low-density non-crystalline InGaZnO4 (mass density 4.75 g/cm³), In atom (bonded to 5 O at 2.06 to 2.37 Å), defect-free, quenched sample 6
functional: DFT (r2SCAN)
remark: such values missed their lab check, which had only other elements; a learned potential made the glass
¹¹⁵In NQCC (C_Q): -171 MHz
η (EFG): 0.85